First-principles data

When substitutional C on the O site in H-type lanthanum pyrosilicate (2i site, fractional coordinates 0.3, 0.9, 0.98, growth regime where this defect forms most readily) is calculated with r2SCAN with HSE06 band edges (remark: further charges may be stable), the formation energy with Fermi level at valence band top (charge +4) is -7.91 eV, the formation energy with Fermi level at valence band top (charge +3) is -5.21 eV, the formation energy with Fermi level at valence band top (charge +2) is -2.28 eV, the formation energy with Fermi level at valence band top (charge +1) is 0.57 eV, the formation energy with Fermi level at valence band top (charge 0) is 3.73 eV and the formation energy with Fermi level at valence band top (charge -1) is 6.95 eV.
When a (210)-oriented ordered Mg0.25Cd0.75O surface (P-43m) (terminated by a half layer of MgCd over O) is calculated with r²SCAN, the surface energy is 1.35 J/m2.
When an O vacancy defect in C15H18N2O2S (P-1) (on the 2i (0.37, 0.4, 0.71) site) is calculated with HSE06, the transition level above valence band (+1/0) is 0.29 eV and the transition level below conduction band (+1/0) is 3.66 eV.
We ran HSE06 on an As–N defect pair (As_Si–N_C) in 4H-carborundum and found that its net spin moment (charge +2) is 0 μB, its net spin moment (charge +1) is 1 μB and its net spin moment (charge 0) is 0 μB.
When TiTa2O6 (C2/m) is calculated with r2SCAN+U, the volume is 11.5 Å³/atom.
We ran r2SCAN+rVV10 on the (102) surface of SrSnF4 (P4/nmm) (ending in F over F and F, from the bulk band edges) and found that its electron affinity is 2.80 eV.
When Y on Sn's site next to interstitial H in alpha-SnO (P4/nmm) is calculated with HSE06, the binding energy (positive if they attract) (Fermi level at the valence band's top) is 0.32 eV, the binding energy (positive if they attract) (Fermi level at mid-gap) is 0.93 eV, the binding energy (positive if they attract) (Fermi level at the conduction band's bottom) is 1.54 eV and the binding energy (positive if they attract) (between neutral defects) is 1.54 eV.
When a (001)-oriented NaBr·2H2O surface (P21/c) (terminated by Na over H, from the bulk band edges) is calculated with r2SCAN+rVV10, the ionization energy is 7.26 eV.
When substitutional Ce on the In site in CuAu-type In0.5Ga0.5As (growth conditions most conducive to defect formation) is calculated with r2SCAN+rVV10 with HSE06 band edges, the formation energy with Fermi level in mid gap is 2.45 eV.
When the (40-1) surface of Ag2ZrTe3 (C2/m) (ending in Te over half a plane of Ag and Te, from the bulk band edges) is calculated with HSE06, the ionization energy is 5.14 eV.
When a selenium–tungsten divacancy (Vac_Se–Vac_W) in 2H-tungsten(IV) selenide is calculated with HSE06 (remark: a lower state of v_Se–v_W(-1) may be missing), the binding energy (positive if they attract) (v_Se(0) + v_W(-1) → v_Se–v_W(-1)) is 2.24 eV.
When a (100)-oriented La5Ir4Sn10 surface (P4/mbm) (terminated by a half layer of LaSn2 over Ir, Sn, La, Sn, Sn, La, Sn, Ir, Ir, Sn, La, Sn, Sn, La, Sn, Ir, LaSn2 and Ir) is calculated with r²SCAN, the outer atoms move out from slab middle (Sn) is 0.06 Å and the outer atoms move out from slab middle (La) is -0.26 Å.
We ran HSE06 on substitutional B on the Si site in orthorhombic silicon(IV) selenide and found that its zero phonon line (electron capture at charge 0) is 1.90 eV, its relaxation energy (electron capture at charge 0) is 0.12 eV, its emission peak if radiative (electron capture at charge 0) is 1.78 eV and its emission width at 300 K (electron capture at charge 0) is 0.19 eV.
When substitutional Tm on the Y site in YWN3 (C2/c) (4e site, x = 0, y = 0.09, z = 0.25, in the growth limit that most favours the defect) is calculated with r2SCAN with HSE06 band edges, the formation energy with Fermi level at valence band top (charge +2) is 0.46 eV, the formation energy with Fermi level at valence band top (charge +1) is 0.10 eV and the formation energy with Fermi level at valence band top (charge 0) is 0.10 eV.
We ran r2SCAN with HSE06 band edges on N on O's site in Li4Ca(BO3)2 (Pnnm) (site 4g at 0.25 0.86 0) and found that its emission width at 300 K (electron capture at charge 0) is 0.85 eV.
We ran PBE0 on Y on La's site next to a vacancy of La in hexagonal La2O3 (P-3m1) (remark: the host may rearrange around Y_La–v_La(-1)) and found that its transition level above valence band (-1/-3) is 2.09 eV.
When a neutral F vacancy defect in CaSb2F8 (C2/m) (4i site at (0.39, 0, 0.08), F-rich conditions) is calculated with r2SCAN+rVV10, the unrelaxed formation energy is 5.10 eV and the change of net moment is 1 μB.
We ran HSE06 on a random mixed crystal of HfS1.481Se0.519 (P-3m1) and found that its gaps to the conduction edge at other points (M) is 1.77 eV and its gaps to the conduction edge at other points (near k = (0, 0.29, 0.26)) is 2.00 eV.
When interstitial Li in platinum(IV) fluoride (Fdd2) is calculated with r2SCAN with HSE06 band edges, the emission width at 300 K (hole capture at charge 0) is 0.35 eV.
We ran r²SCAN on MnV5O12 (C2) and found that its net moment is 0.44 μB/atom.
We ran r²SCAN on the (001) surface of CaMg3SiN4 (I41/a) (ending in Ca over N) and found that its surface energy is 1.57 J/m2.
When a native O interstitial in Bi2MgO4 (C2/m) is calculated with r2SCAN with HSE06 band edges, the zero phonon line (electron capture at charge -1) is 1.82 eV, the relaxation energy (electron capture at charge -1) is 0.87 eV, the mean phonon energy (electron capture at charge -1) is 38 meV, the lower bound on the Huang Rhys factor (electron capture at charge -1) is 23.1, the classical barrier to nonradiative capture (electron capture at charge -1) is 0.25 eV and the emission peak if radiative (electron capture at charge -1) is 0.94 eV.
When a (110)-oriented AgMg2GaS4 surface (I-42m) (terminated by AgGaS2 over S, from the bulk band edges) is calculated with HSE06, the ionization energy is 6.99 eV.
When substitutional Br on the Te site in BiSiTe3 (R-3) is calculated with r2SCAN+rVV10 with HSE06 band edges, the unpaired electrons (charge +1) is 0.00, the unpaired electrons (charge 0) is 1 and the unpaired electrons (charge -1) is 0.00.
When arsenic dissolved at low concentration in Co7NiSi16 (Fm-3m) is calculated with r²SCAN (remark: it replaces Si), the heat of solution at saturation is 0.68 eV and the change of volume is 3.1 Å³ per solute atom.
When Ti on the Lu site in Lu2Ti4O11 (C2/c) (growth conditions most conducive to defect formation) is calculated with r2SCAN with HSE06 band edges (remark: further charges may be stable), the formation energy with Fermi level in mid gap is -0.50 eV.
We ran HSE06 on a (001)-oriented Al2WO6 surface (P42/mnm) (terminated by AlO2 over WO2, from the bulk band edges) and found that its electron affinity is 3.29 eV.
When the (131) surface of Y6Se5 (C2/m) (ending in Y6Se5 over Y6Se5) is calculated with r2SCAN+rVV10, the work function is 2.83 eV.
We ran HSE06 on a (10-10)-oriented surface of Rb2Mo3O9(SeO3) (P63) (terminated by O (out of MoO4) over a half layer of Se, O, MoO3 (out of MoO4) and MoO2, from the bulk band edges) and found that its ionization energy is 7.99 eV.
When a native P interstitial in ordered InAs0.5P0.5 (I-42d) is calculated with r2SCAN+rVV10 with HSE06 band edges, the zero phonon line (hole capture at charge 0) is 0.69 eV and the relaxation energy (hole capture at charge 0) is 0.57 eV.
We ran r2SCAN+rVV10 with HSE06 band edges on an O vacancy defect in Cd(CH4N2S)2(SCN)2·2H2O (P-1) (remark: further charges may be stable) and found that its transition level above valence band (+2/0) is 0.63 eV and its transition level below conduction band (+2/0) is 4.10 eV.
We ran HSE06 on a C–vacancy defect pair (C_O–Vac_O) in alpha-quartz silicon dioxide (remark: C_O–v_O(-2) has rearranged away from the named sites) and found that its binding energy (positive if they attract) (Fermi level at the conduction band's bottom) is 1.10 eV.